Simulation summary

[PET-OMat-S (machine-learned potential)] wolframite-type nickel tungsten oxide, uniaxial strain ∥ [001]: -3.6%, transverse dimensions constant: strain energy per atom = 13.93 meV atom⁻¹, stress along the uniaxial loading direction (positive for tension) = -11.37 GPa
[CHGNet 0.3.0 (machine-learned potential)] W2MoSi6 (C222, no. 21), +3% (001) biaxial strain: strain energy per atom = 10.54 meV atom⁻¹, average in-plane stress (σ_xx + σ_yy)/2 (tensile > 0) = 4.555 GPa
[PET-OMat-S (machine-learned potential)] TaVMoO8 (Cm, no. 8), -4.5% (100) biaxial strain: strain energy per atom = 44.63 meV atom⁻¹, average in-plane stress (σ_xx + σ_yy)/2 (tensile > 0) = -12.49 GPa
[PBE] NaNbN2 (R-3m, no. 166), uniaxial strain ∥ [1-100]: +2%, transverse dimensions constant: strain energy per atom = 5.446 meV atom⁻¹, stress along the uniaxial loading direction (positive for tension) = 7.358 GPa
[PBEsol] Sr2ZrTiO6 (I4/m), +0.5% uniaxial strain along [001]: strain energy per atom = 0.273 meV atom⁻¹, stress along the uniaxial loading direction (positive for tension) = 1.413 GPa
[SevenNet-0 (machine-learned potential)] aluminum orthotantalate (C2/m, no. 12), -3% (001) biaxial strain: strain energy per atom = 25.66 meV atom⁻¹, average in-plane stress (σ_xx + σ_yy)/2 (tensile > 0) = -11.78 GPa
[PET-OMat-S (machine-learned potential)] RuNiCu2 (Cm, no. 8), +2% (100) biaxial strain: strain energy per atom = 9.631 meV atom⁻¹, average in-plane stress (σ_xx + σ_yy)/2 (tensile > 0) = 5.855 GPa
[PBEsol] tetragonal strontium hafnium oxide (I4/mcm, no. 140), -2.25% (001) biaxial strain: strain energy per atom = 13.77 meV atom⁻¹, average in-plane stress (σ_xx + σ_yy)/2 (tensile > 0) = -7.498 GPa